trigonal CdAl2B3 (No. 164) by r2SCAN -> mass per unit volume 4.78 g/cm^3, energy relative to competing phases 73 meV atom⁻¹, atomisation energy per atom 4.45 eV per atom, density of states at the Fermi level 0.18 per eV per atom
orthorhombic Ca3Cu12BeO16 (No. 42) by HSE06 -> mass per unit volume 5.63 g/cm^3